According to B3LYP-D4/C-PCM with 12 explicit outer waters, aqueous [Co(NH2OH)2(H2O)4]²⁺ (octahedral, quartet, ligand bound by 1 O on N and 1 amine N, protonated at O on N and amine N; ligand, in any protonation state: hydroxylamine) has a mean bond length from Co to the ligand's O on N of 2.091 Å, an average Co–N(amine) bond length of 2.159 Å, an average Co–Ow bond distance of 2.150 Å, a number of solute–outer water hydrogen bonds with the solute as donor of 10 and a number of H-bonds accepted from outer-shell waters of 4.
According to r²SCAN+rVV10, the tetragonal polymorph of Hf0.5Zr0.5O2 (P42/nmc) with cerium replacing 6.25% of the host cations (epitaxial constraint: polar phase (111), biaxial strain +1%, orientation of lowest energy for this phase, 1 SQS, Hf15Zr15Ce2O64) has a mass density of 8.158 g/cm3 and an effective polar optical phonon frequency of 152 cm^-1.
At the optB88-vdW//rev-vdW-DF2 level, Zr3P (P42/n) (remark: not checked against measurements) shows an enthalpy of formation at 298 K from solid Zr and black phosphorus (harmonic approximation) of -0.879 eV per atom.
According to r²SCAN+rVV10, adsorbed H2O on bare Ag(111) (non-dissociative adsorption, θ = 0.87 nm⁻²) (remark: this method missed its lab check) has a ΔE_ads (negative means binding) of -0.35 eV.
According to rev-vdW-DF2, the band of the torsion of CH3 bonded to N (3 modes per cell) at the reacting site after the step O-H* + HfCp(NMe2)3 → O-Hf(C5H5)(NMe2)2* + HNMe2 on (101) surface of α-cristobalite SiO2 with 4.9 Q³ silanols/nm² (A_cell = 1.6 nm²) (remark: such values missed their lab check in r2SCAN+rVV10; the product may have lower forms; less sure, as it couples to atoms that were held) has an intensity-weighted average harmonic wavenumber of 313 cm^-1.
According to ωB97X-D3(BJ), the gas-phase reaction SiCl3(CH2CH2CH3) + Si(NH2)4 → SiCl2(NH2)(CH2CH2CH3) + SiCl(NH2)3 (second reactant: a molecular model of an amino group; surface modeled: silicon nitride) has a length of the reacting Si–Cl bond in the first reactant of 2.04 Å, a Si–Cl Mayer bond order in the first reactant (reacting bond) of 1.20, a net charge on the Si atom in reactant 1 by Hirshfeld partitioning of 0.36 e, an internuclear distance of the reacting Si–N bond in the second reactant of 1.72 Å, a Mayer's bond order for the reacting silicon-nitrogen bond in the second-listed reactant of 1.18 and a charge on the silicon centre in the second reactant by Hirshfeld partitioning of 0.46 e.
At the ωB97M-V without VV10//ωB97X-D3(BJ) level, gaseous CuCp(CO) (name: carbonyl(cyclopentadienyl)copper) shows an electric dipole moment of 1.09 D.
At the r²SCAN+rVV10 level, the removal of one surface atom as GeBr(g) on HBr/Ge(100) at a coverage of 3.1 HBr per nm², starting from the clean p(2×2) buckled-dimer surface (A = 1.28 nm² per surface cell) (remark: not checked against measurements; an upper bound) shows an E_rem, lowest value among the sites found, any ligands sourced from the surface of 5.14 eV.